Simulation summary

InSe (indium(II) selenide), two-dimensional structure, in-plane ε_xx = ε_yy = +3%
functional: DFT (LDA)
IP: 5.95 eV